First-principles data

Q: What does HSE06 give for a near-interface V_O–F defect in the m-HfO₂(001)/a-SiO₂ stack (at a depth of 0.6 Å in amorphous SiO₂ from interface 1) (remark: one site in one model; shallow levels aren't counted; includes a wider rearrangement of the stack; its depth differs with its charge)?
A: The thermodynamically stable charge state at E_F = E_VBM of monoclinic HfO₂ is 1 e and the defect charge state favoured when the Fermi level sits at the conduction-band minimum of m-HfO₂ is -1 e.